Compound  Case  Theory  Remark  Result
uncovered (111) face of iridium  band of the symmetric Si-F stretch of F bonded to Si (one mode per cell) at the reacting site before the step F* + SiF3* → SiF4 (earlier: SiF4 dissociates at its bond to F), 1.0 nm² cell  rev-vdW-DF2  -  mean bond length ⟨r⟩ of the stretching bonds 1.609 angstrom
hydroxyl-terminated monoclinic HfO₂(1̄11) with 2.3 terminal and 2.3 bridged OH per nm²  band of the Hf-F stretch of F bonded to Hf and W (mixed with the symmetric Hf-O stretch of OH bonded to two Hf; the higher in wavenumber of 2 such; 2 modes per cell) at the reacting site after the step O-H* + WF6 → O-WF5* + HF, 1.3 nm² cell  r2SCAN+rVV10  other bonds also changed, which the equation doesn't show; the product may have lower forms  mean bond length ⟨r⟩ of the stretching bonds 2.095 angstrom; bond-parallel Cartesian force constant k_∥ between the two bonded atoms 7.3 eV/Å²
amorphous InGaZnO₄ slab bearing 6.9 OH per square nanometer of surface  band of the antisymmetric Ga-O stretch of OH bonded to Ga and W (mixed with the skeletal bend at W bonded to four F and three O; symmetric W-O stretch of OH bonded to Ga and W; one mode per cell) at the reacting site after the step O-WF5* + H2O → O-WF4(OH)* + HF (earlier: WF6 binds at O-H and loses F as HF), 1.2 nm² cell  DFT (PBEsol)  one small patch, and a learned potential made the glass; the product may have lower forms  mean bond length ⟨r⟩ of the stretching bonds 1.960 angstrom
α-cristobalite SiO₂(101) with a single-silanol density of 4.9 nm⁻²  band of the Si-O stretch of OH bonded to Si (mixed with the bend of OH bonded to Si; motion of the slab's own bonds; 10 modes per cell) at the reacting site before the step O-H* + HfCp2Cl2 → O-Hf(C5H5)2Cl* + HCl, 1.6 nm² cell  DFT (PBEsol)  -  mean bond length ⟨r⟩ of the stretching bonds 1.642 angstrom
clean Si(001)-2×1  band of the Ge-H stretch of GeH2 bonded to Ge (mixed with the antisymmetric Ge-H stretch of GeH2 bonded to two Ge; the higher in wavenumber of 2 such; one mode per cell) at the reacting site after the step Ge2H6(g) → Ge2H5* + H* (at the two atoms of one dimer (bare Si and bare Ge)), 2.4 nm² cell  rev-vdW-DF2  the product may have lower forms  mean bond length ⟨r⟩ of the stretching bonds 1.545 angstrom
hydroxylated wurtzite ZnO(0001) surface at a bridging OH coverage of 5.6 nm⁻²  band of the Zn-O stretch of O bonded to Mo and Zn (2 modes per cell) at the reacting site after the step O-H* + MoO2Cl2 → O-MoO2Cl* + HCl, 1.1 nm² cell  DFT (PBEsol)  the slab has an unscreened polarization field; the product may have lower forms  mean bond length ⟨r⟩ of the stretching bonds 1.972 angstrom
uncovered (111) face of copper  band of the symmetric Ru-C stretch of CH bonded to two C and Ru (one mode per cell) at the reacting site after the step RuCp2 → Ru(C5H5)* + C5H5*, 0.9 nm² cell  rev-vdW-DF2  the product may have lower forms  mean bond length ⟨r⟩ of the stretching bonds 2.168 angstrom
(001)-oriented monoclinic WO₃ with a bare surface  band of the W-O stretch of O bonded to Mo and W (mixed with the Mo-O stretch of O bonded to Mo and W; Mo-Cl stretch of Cl bonded to Mo; one mode per cell) at the reacting site after the step MoO2Cl2 → MoO2Cl* + Cl*, 1.1 nm² cell  rev-vdW-DF2  the product may have lower forms  mean bond length ⟨r⟩ of the stretching bonds 1.938 angstrom
β-Si3N4(0001) with 6.0 NH2 and 6.0 NH per nm²  band of the symmetric N-H stretch of weakly hydrogen-bonded NH2 bonded to Si (one mode per cell) at the reacting site after the step N-H* + Si(nPr)(OMe)3 → N-Si(nPr)(OMe)2* + MeOH, 1.5 nm² cell  rev-vdW-DF2  the product may have lower forms  mean bond length ⟨r⟩ of the stretching bonds 1.022 angstrom
4H-SiC(0001), with one OH on each top Si atom  band of the Si-O stretch of OH bonded to Si (the higher in wavenumber of 2 such; one mode per cell) at the reacting site before the step O-H* + Hf(NMe2)4 → O-Hf(NMe2)3* + HNMe2, 1.0 nm² cell  DFT (PBEsol)  an idealized termination  mean bond length ⟨r⟩ of the stretching bonds 1.665 angstrom
AlN(10-10), with one NH2 on each top Al and one H on each top N  band of the Al-N stretch of NH2 bonded to Al and Hf (2 modes per cell) at the reacting site after the step N-H* + N-Hf(NH2)3* → (N)2Hf(NH2)2* + NH3 (earlier: HfCl4 binds at N-H and loses Cl as HCl, then NH3 replaces the grafted group's Cl with NH2, releasing HCl (three times)), 0.9 nm² cell  rev-vdW-DF2  the product may have lower forms  mean bond length ⟨r⟩ of the stretching bonds 1.897 angstrom
bare Mo(110)  band of the symmetric N-H stretch of NH2 bonded to two Mo (2 modes per cell) at the reacting site after the step N2H4 → NH2* + NH2* (N2H4 dissociates at its N-N bond), 1.1 nm² cell  r2SCAN+rVV10  the product may have lower forms  mean bond length ⟨r⟩ of the stretching bonds 1.017 angstrom; bond-parallel Cartesian force constant k_∥ between the two bonded atoms 39.4 eV/Å²
clean AlAs(110) slab  band of the C-C stretch of CH3 bonded to C (mixed with the rock of CH3 bonded to C; the higher in wavenumber of 2 such; 2 modes per cell) at the reacting site after the step AsH2C(CH3)3(g) → AsHC(CH3)3* + H* (at two bonded surface atoms (bare Al and bare As)), 1.4 nm² cell  rev-vdW-DF2  the product may have lower forms  mean bond length ⟨r⟩ of the stretching bonds 1.529 angstrom
uncovered (0001) face of ruthenium  band of the C-H stretch of CH2 bonded to three Ru (the lower in wavenumber of 2 such; one mode per cell) at the reacting site after the step Me* → CH2* + H* (earlier: Me is adsorbed alone), 1.0 nm² cell  r2SCAN+rVV10  the product may have lower forms  mean bond length ⟨r⟩ of the stretching bonds 1.213 angstrom; bond-parallel Cartesian force constant k_∥ between the two bonded atoms 10.0 eV/Å²
hydroxylated α-Al₂O₃(0001) surface with 15.3 bridging OH groups per nm²  band of the antisymmetric Mo-F stretch of F bonded to Mo (mixed with the Mo-O stretch of OH bonded to Mo; the higher in wavenumber of 2 such; one mode per cell) at the reacting site after the step O-MoF5* + H2O → O-MoF4(OH)* + HF (earlier: MoF6 binds at O-H and loses F as HF), 1.4 nm² cell  rev-vdW-DF2  the product may have lower forms  mean bond length ⟨r⟩ of the stretching bonds 1.890 angstrom
hydroxyl-covered monoclinic ZrO₂(1̄11) with 4.5 bridged OH groups per nm²  band of the Hf-Cl stretch of Cl bonded to Hf (one mode per cell) at the reacting site after the step O-HfCl3* + H2O → O-HfCl2(OH)* + HCl (earlier: HfCl4 binds at O-H and loses Cl as HCl), 1.3 nm² cell  r2SCAN+rVV10  the product may have lower forms  mean bond length ⟨r⟩ of the stretching bonds 2.384 angstrom; bond-parallel Cartesian force constant k_∥ between the two bonded atoms 10.8 eV/Å²